Computed values

crystal & functional & remark & segregation energy from the same defect in bulk NiSi2 (negative if bound) [eV] \\
\hline
diffusion of the pair of substitutional P and a vacancy on Si sites along the Σ5 (310)[001] symmetric tilt grain boundary in fluorite NiSi2 & r²SCAN & not checked against measurements & -0.75 \\